{"formula": "rhombohedral Zn2SnHfO6", "sg": "#146", "xc": "HSEsol", "calculated smallest direct gap [eV]": 4.168}
{"formula": "rhombohedral InSb3Se2Te4", "sg": "#160", "xc": "SevenNet-0+D3(BJ) (machine-learned potential)", "lowest optical phonon at the zone centre (negative if imaginary) [cm⁻¹]": 15.65}
{"formula": "tetragonal Zr2CN", "sg": "#123", "case": "on the lattice of Nb2CN", "xc": "PET-OMAD-S (machine-learned potential)", "lowest optical phonon at the zone centre (negative if imaginary) [cm⁻¹]": 244.5}
{"formula": "wurtzite boron arsenide", "sg": "#186", "xc": "PBE+D3", "mean electronic relative permittivity": 9.544}
{"formula": "trigonal ordered In0.5Ga0.25Al0.25N", "sg": "#156", "case": "+1% biaxial strain in the (0001) plane", "xc": "DFT (PBE)", "hole mass (harmonic mean over directions) [m_e]": 0.298}
{"formula": "orthorhombic Ga3PSb2", "sg": "#44", "case": "-3.6% biaxial strain in the (010) plane, other dimensions held", "xc": "DFT (r2SCAN)", "remark": "without LO-TO splitting", "highest zone-center phonon frequency [cm⁻¹]": 380}
{"formula": "Ca3ZnO4", "sg": "R-3m", "xc": "DFT (PBE)", "longitudinal speed of sound in a polycrystal [km/s]": 6.497, "transverse speed of sound in a polycrystal [km/s]": 3.123, "elastic Debye temperature [K]": 443.9}
{"formula": "rhombohedral ScBi2SbSe6", "sg": "#160", "xc": "DFT (LDA)", "calculated band gap [eV]": 0.35}
{"formula": "monoclinic Co2Pt3Ni", "sg": "#12", "case": "-1.5% biaxial strain in the (001) plane, other dimensions held", "xc": "DFT (PBEsol)", "density of states within about 0.2 eV of the Fermi level [states/eV per atom]": 1.055, "spin polarisation near the Fermi level [%]": -62.21, "largest spin moment on one atom [μB]": 1.833, "energy relative to the unstrained cell [meV/atom]": 11.21, "mean in-plane stress, positive in tension [GPa]": -9.503}
{"formula": "rhombohedral SrPbCl4", "sg": "#166", "xc": "DFT (r2SCAN)", "remark": "doubtful: it includes the strain energy of another functional's geometry", "formation energy [eV per atom]": -2.11}
{"formula": "trigonal HfSn3S8", "sg": "#164", "xc": "CHGNet 0.3.0+D3(BJ) (machine-learned potential)", "volume [Å³ per atom]": 22.0}
{"formula": "Y2CH2", "sg": "I-4m2", "xc": "DFT (r2SCAN)", "lattice constant a [Å]": 4.155, "lattice constant c [Å]": 12.55, "density [g/cm³]": 2.940, "mean distance to the nearest neighbour [Å]": 2.207}
{"formula": "trigonal In3PAsSb", "sg": "#156", "xc": "PET-OMat-S (machine-learned potential)", "shear modulus (Hill average) [GPa]": 21.36, "Young's modulus (Hill average) [GPa]": 55.22, "elastic constant C11 [GPa]": 76.00, "elastic constant C12 [GPa]": 28.94, "elastic constant C13 [GPa]": 26.44, "elastic constant C33 [GPa]": 84.11}
{"formula": "rhombohedral PtNi5Al2", "sg": "#166", "xc": "EAM (force field)", "volume [Å³ per atom]": 12.4}
{"formula": "Lu2ScMg9", "sg": "P-3m1", "xc": "DFT (PBE)", "density [g/cm³]": 3.541, "mean distance to the nearest neighbour [Å]": 3.212, "lattice constant a [Å]": 6.472, "lattice constant c [Å]": 7.932, "mean distance from the Mg site to its 12 nearest neighbours [Å]": 3.237}
{"formula": "titanium dioxide-II", "sg": "#60", "xc": "DFT (LDA)", "lowest optical phonon at the zone centre (negative if imaginary) [cm⁻¹]": 156.6}
{"formula": "trigonal ordered InSe0.75S0.25", "sg": "#156", "xc": "PBE+D3(BJ)", "formation energy [eV per atom]": -0.51}
{"formula": "VMo4Si10", "sg": "I4/mmm", "xc": "DFT (PBEsol)", "formation energy [eV per atom]": -0.59}
{"formula": "monoclinic TiPt2PdSi4", "sg": "#6", "xc": "DFT (LDA)", "density of states within about 0.2 eV of the Fermi level [states/eV per atom]": 0.578}
{"formula": "tetragonal ordered Mg0.2Hg0.8S", "sg": "#82", "case": "+3% uniaxial strain along [110], other dimensions held", "xc": "DFT (r2SCAN)", "energy relative to the unstrained cell [meV/atom]": 5.463, "uniaxial stress, positive in tension [GPa]": 2.347}
{"formula": "rhombohedral Zr3Si3N8", "sg": "#146", "xc": "PET-OMat-S (machine-learned potential)", "volume [Å³ per atom]": 12.0}
{"formula": "trigonal InGa5P6", "sg": "#156", "xc": "PBE0@PBE", "calculated smallest direct gap [eV]": 2.391}
{"formula": "BiAsSe2Te", "case": "isolated sheet", "xc": "PET-OMat-S (machine-learned potential)", "mean in-plane Young's modulus of the sheet [N/m]": 48.83}
{"formula": "gallium nitride", "xc": "HSE06@PBE", "calculated band gap [eV]": 2.92, "measured": "band gap = 3.42 eV (direct)"}
{"formula": "tungsten disulfide", "case": "isolated sheet, +4.5% uniaxial strain along a shortest lattice vector, other dimensions held", "xc": "Stillinger-Weber (force field)", "lowest optical phonon at the zone centre (negative if imaginary) [cm⁻¹]": 273.5}
{"formula": "rhombohedral ordered Mg0.5Zn0.5O", "sg": "#160", "xc": "DFT (r2SCAN)", "lattice constant a [Å]": 3.228, "lattice constant c [Å]": 15.71, "density [g/cm³]": 4.277, "mean distance to the nearest neighbour [Å]": 1.967, "shortest distance from Zn to its first shell of neighbours [Å]": 1.970, "longest distance from Zn to its first shell of neighbours [Å]": 1.983}
{"formula": "Rb3HI2", "sg": "P4/mmm", "xc": "PBE+D3", "mean electron effective mass [electron masses]": 0.46}
{"formula": "tetragonal PbCaSn2O6", "sg": "#123", "xc": "DFT (PBEsol)", "formation energy [eV per atom]": -1.76}
{"formula": "HScO2", "sg": "Pa-3", "xc": "DFT (PBE)", "remark": "doubtful", "mean electron effective mass [electron masses]": 1.32}
{"formula": "InAlSb2", "sg": "P-4m2", "xc": "DFT (PBEsol)", "remark": "without LO-TO splitting", "highest zone-center phonon frequency [cm⁻¹]": 309}
{"formula": "tetragonal Mg2Al5", "sg": "#139", "case": "+2.4% uniaxial strain along [110], other dimensions held", "xc": "PET-OMAD-S (machine-learned potential)", "energy relative to the unstrained cell [meV/atom]": 2.612, "uniaxial stress, positive in tension [GPa]": 1.924}
{"formula": "LaGdCuO4", "sg": "I4mm", "case": "+1.5% biaxial strain in the (001) plane, other dimensions held", "xc": "MACE-MPA-0 (machine-learned potential)", "energy relative to the unstrained cell [meV/atom]": 6.926, "mean in-plane stress, positive in tension [GPa]": 5.216}